First-principles data

crystal, space group, case, functional, remark, result
trigonal LiCu3In2, P-3m1, "silver on the copper site (site 1 of 4), doped with 16.7% silver", optB88-vdW, -, density of states N(E) averaged over approximately EF ± 0.4 eV 0.376 states/eV per atom
alpha-SnO, P4/nmm, "(001) biaxial strain, ε∥ = +0.5%", optB86b-vdW, -, density of states N(E) averaged over approximately EF ± 0.4 eV 0.036 states/eV per atom
trigonal PtAs2, P-3m1, "neutral platinum-site vacancy, 27-atom supercell", PBE+D3(BJ), -, density of states N(E) averaged over approximately EF ± 0.4 eV 0.381 states/eV per atom
SiSn, R3m, -, PBEsol, -, density of states N(E) averaged over approximately EF ± 0.4 eV 0.124 states/eV per atom
trigonal NbMoN2, P3m1, "neutral molybdenum on the niobium site (site 2 of 2), 32-atom supercell", r2SCAN, -, density of states N(E) averaged over approximately EF ± 0.4 eV 0.304 states/eV per atom
cubic TaWMo2, Fm-3m, -, LDA, -, density of states N(E) averaged over approximately EF ± 0.4 eV 0.475 states/eV per atom
AuCuSn2, P3m1, -, LAK, -, density of states N(E) averaged over approximately EF ± 0.4 eV 0.339 states/eV per atom
rhombohedral CaNiH3, R-3m, "cadmium on the calcium site, substitution level 1/7", PBEsol, -, density of states N(E) averaged over approximately EF ± 0.4 eV 0.163 states/eV per atom
NbWS4, P-6m2, "Sb substituting for S (next to 3 W), 1 in 16", PBE+D3(BJ), -, density of states N(E) averaged over approximately EF ± 0.4 eV 0.489 states/eV per atom
HfZr3TiN5, R3m, "Nb substituting for Hf, 1 in 4", r2SCAN, -, density of states N(E) averaged over approximately EF ± 0.4 eV 0.338 states/eV per atom
tetragonal ordered Hf0.2Zr0.4Ti0.4N, I4/mmm, "chlorine on the nitrogen site (next to 1 Ti and 5 Zr), doped with 10% chlorine", TPSS, -, density of states N(E) averaged over approximately EF ± 0.4 eV 0.412 states/eV per atom
orthorhombic TiWAl3Sn, Fdd2, -, PBEsol+SOC, -, density of states N(E) averaged over approximately EF ± 0.4 eV 0.623 states/eV per atom
rhombohedral TiNbRu4Al2, R-3m, "neutral niobium on the titanium site, 32-atom supercell", r2SCAN, doubtful, density of states N(E) averaged over approximately EF ± 0.4 eV 0.359 states/eV per atom
hexagonal SrCuP, P6_3/mmc, "neutral copper on the phosphorus site, 24-atom supercell", PBE, doubtful, density of states N(E) averaged over approximately EF ± 0.4 eV 0.237 states/eV per atom
rock-salt ScP, Fm-3m, -, PBE+SOC, -, density of states N(E) averaged over approximately EF ± 0.4 eV 0.142 states/eV per atom
monoclinic NbW3S7Se, Pm, "neutral sulfur-site vacancy (site 7 of 7), 24-atom supercell", PBE+D3(BJ), -, density of states N(E) averaged over approximately EF ± 0.4 eV 0.214 states/eV per atom
hexagonal Pd2Si, -, "germanium on the silicon site (site 1 of 2), doped with 16.7% germanium", r2SCAN, -, density of states N(E) averaged over approximately EF ± 0.4 eV 0.219 states/eV per atom
hexagonal LiMg7, P-6m2, "(0001) biaxial strain, ε∥ = +0.5%", LDA, -, density of states N(E) averaged over approximately EF ± 0.4 eV 0.391 states/eV per atom
AuTl2, I4/mcm, "neutral Au vacancy, 24-atom cell", PBEsol, -, density of states N(E) averaged over approximately EF ± 0.4 eV 0.441 states/eV per atom
orthorhombic Co3Pt2Ni3, Pmmm, "palladium on the nickel site (site 2 of 3), doped with 16.7% palladium", PBE, -, density of states N(E) averaged over approximately EF ± 0.4 eV 1.209 states/eV per atom; spin polarization near the Fermi level -60.55 %; total spin magnetic moment of the cell 16.59 μB; largest local spin magnetic moment μ_spin 1.848 μB
tetragonal CaPd2Ge2, I4/mmm, -, PBEsol, -, density of states N(E) averaged over approximately EF ± 0.4 eV 0.517 states/eV per atom
nickeline (NiAs), P6_3/mmc, "(11-20)-oriented surface, 7.3 Å thick layer", PBE, -, density of states N(E) averaged over approximately EF ± 0.4 eV 0.629 states/eV per atom
orthorhombic ordered WNbAs0.5P1.5, Fmm2, "neutral tungsten on the niobium site, 24-atom supercell", PBEsol, -, density of states N(E) averaged over approximately EF ± 0.4 eV 0.413 states/eV per atom
Zr2Au, I4/mmm, -, PBE, "doubtful: the average over energy may be far from the value at the Fermi level itself, and can even change the other way", density of states N(E) averaged over approximately EF ± 0.4 eV 0.682 states/eV per atom